Simulation summary

Calculations on H2 adsorbed on β-Si3N4(0001) with 6.0 OH and 6.0 NH per nm², carrying the product of O-H* + MoO2Br2 → O-MoO2Br* + HBr (slab cell with a surface area of 1.50 nm²) with r²SCAN+rVV10 (remark: the reference surface relaxed to a lower form; the slab has a lower form) yield a shortest H(molecule)–H(surface) distance of 2.29 Å and a total Bader charge of the adsorbed molecule of 0.00 e. Calculations on H2 adsorbed on amorphous SiO2 with 4.1 OH per nm², carrying the product of O-H* + MoCp2H2 → O-MoH(C5H5)2* + H2 (slab cell with a surface area of 1.45 nm²) with r²SCAN+rVV10 (remark: one patch of a glass that a learned potential made; the precursor's own reaction is doubtful; the slab has a lower form) yield a shortest H(molecule)–H(surface) distance of 2.27 Å and a total Bader charge of the adsorbed molecule of 0.00 e.